formula  symmetry  functional  lowest zone-center optical phonon frequency (MLIP, imaginary shown as negative) [cm-1]  ω_max(Γ) (MLIP, no LO-TO splitting) [cm-1]  MLIP-predicted frequency of the softest cell-doubling mode (negative for an unstable mode) [cm-1]  imaginary soft-mode frequency from an ML potential (most negative value, 0 if none) [cm-1]  highest phonon frequency from a machine-learned interatomic potential [cm-1]
Na2CaMnF6  P21/c  a learned potential, harmonic, on a structure that the potential relaxed and DFT didn't  -63  458  -43  -63  489